crystal & case & method & remark & kinetic energy of the reflected Ar [eV] & share of its energy that the reflected Ar keeps [%] & exit angle of the reflected Ar (from the normal) [degrees] & scattering angle of the reflected Ar (from its incident direction) [degrees] \\
\hline
non-crystalline Al₂O₃ with F, in reconstructed form & one impact of a neutral 35 eV Ar atom, 0° incidence (along the normal), aimed 0.1 Å from the top Al atom, passing an F 1.3 Å above the top at 0.84 Å and an Al at the top at 0.10 Å, slab temperature 0 K & r2SCAN molecular dynamics & not checked against measurements; one trajectory, not a mean; a learned potential made the glass & 1.36 & 3.9 & 43 & 137 \\